Calculated properties

Formula, Symmetry, System, Theory, Remark, Ionisation energy [eV]
PbSn4Se5, C2/m, "(100) surface, 6.1 Å film", r²SCAN, "doubtful: the cells may differ in a second way, such as a distortion that only some of them made, so their differences needn't come from the stated change", 4.94
TlCO2H, -, "thin (001)-oriented layer, about 9 Å thick, with Se for the outermost O", optB88-vdW, -, 5.55
Ag2 Ge1 K2 Se4 (010), "Fddd, No. 70", 13.7 Å film, r²SCAN, -, 5.29
indium gallium aluminum oxide InGa2AlO6, "C2/c, No. 15", "(001)-oriented surface, 7.8 Å film", r2SCAN+rVV10, -, 6.58
RbSbF3Br, P-1, "(010) surface, 13.6 Å film", r²SCAN, -, 6.14
Ag2 Mg1 S1 Se3 Si1 (010), "Cm, No. 8", 16.2 Å film, PBEsol+D3(BJ), -, 5.66
ordered GeSe0.5Te0.5, -, "freestanding sheet, under +0.75% of biaxial strain in its plane", TASK, doubtful, 4.04
Ge5 Si1 (110), "C2/m, No. 12", "7.6 Å film, hydrogen-capped", HSEsol, -, 5.18
LiBa2AlS4, P21/m, "(001) surface, 15.6 Å film", r2SCAN+D4, -, 4.30
strontium nickel fluoride SrNiF4, "Cmc21, No. 36", "(010)-oriented surface, 14.3 Å film", r2SCAN+rVV10, not the ground state, 6.07
B2 N1 P1 (110), "Pmc21, No. 26", 7.5 Å film, r²SCAN, -, 5.41
HgB2C8N8, P-3m1, "sheet, 2 layers", r2SCAN+D3(BJ)+SOC, -, 9.95
ordered Ga0.5Al0.5N (010), "Pna21, No. 33", 12.6 Å film, HSE, -, 6.58
Al3 Ga1 N2 P2 (11-20), "P3m1, No. 156", 5.2 Å film, GGA-PBEsol, -, 5.45
Al1 Ca1 H1 Si1 (11-20), "P3m1, No. 156", 8.2 Å film, AM05, -, 3.89
BaAgP, P63/mmc, "(11-20) surface, 11.1 Å film", r2SCAN+SOC, -, 3.43
barium strontium zinc phosphide BaSrZnP2, "Cmc21, No. 36", "(100)-oriented surface, 8.5 Å film", HSE, -, 3.46
Al2PSb, I-42d, "(110) surface, 10.3 Å film", HSE, -, 5.69
bismuth indium selenide BiInSe3, "Pnma, No. 62", "(010)-oriented surface, 8.2 Å film", HSE, -, 6.32
Pb2CdS3, Cmcm, "(001) surface, 8.7 Å film", HSE12, -, 5.06
potassium tantalum oxide KTaO3, "C2/c, No. 15", "(110)-oriented surface, 7.8 Å film", HISS, -, 6.75
strontium lead selenide SrPbSe2, "P4/mmm, No. 123", "(110)-oriented surface, 15.4 Å film", GGA-PBEsol, -, 4.28
beta-NaN3 (11-20), -, 10.9 Å film, r²SCAN, -, 5.52
Be2ZnSe3, Cc, "(010) surface, 5.6 Å film", BEEF-vdW, -, 6.11